Computed values

| Formula | Symmetry | System | Method | Surface formation energy [J/m^2] |
|---|---|---|---|---|
| Re2Al | No. 139 | (001)-oriented surface | PBE | 2.73 |